Calculated properties

## orthorhombic tungsten(IV) oxide, double counting: following, kelvin: 600
r²SCAN+DMFT at 600 K, paramagnetic results
DMFT long-time local moment along one axis in the paramagnetic state, maximum over sites: 0.04 Bohr magnetons
highest DMFT-calculated instantaneous local moment along the quantization axis: 1.51 Bohr magnetons